## α-cristobalite SiO₂(101) surface with a coverage of 4.9 F/nm², etch step (*O)2SiF2 + FNO(g) → (*O)SiF3 + *ONO (FNO breaking the Si-O back bond; once the site has reacted with 1 HF), computational cell spanning 1.63 nm² in the surface plane
r²SCAN+rVV10 results
energy of the highest occupied state of the initial slab, referenced to vacuum: -9.26 eV
E_LUMO − E_vac of the slab before reaction: -2.27 eV
outward dipole moment of the cell with the products adsorbed, relative to the unreacted surface: 0.19 e Å

## (110) surface of silicon with every outermost atom terminated by a single hydrogen atom, etch step (*Si)(*SiH)2SiH + H2(g) → (*Si)(*SiH)SiH2 + *SiH2 (H2 breaking the Si-Si chain bond), computational cell spanning 1.25 nm² in the surface plane
r²SCAN+rVV10 results
remark: its k-points omit Γ, so the gap may be too wide
energy of the highest occupied state of the initial slab, referenced to vacuum: -5.31 eV
E_LUMO − E_vac of the slab before reaction: -3.23 eV

## hydroxylated monoclinic HfO₂ (001) surface with 7.6 bridging OH/nm², after uptake of 7.6 HF/nm², simulation cell with a 1.05 nm² cross-section parallel to the surface
r²SCAN+rVV10 results
remark: a rebuilt layer, which a real surface needn't reach
valence band edge of the slab, referenced to the vacuum level: -6.79 eV
conduction band edge position of the slab vs. vacuum: -2.04 eV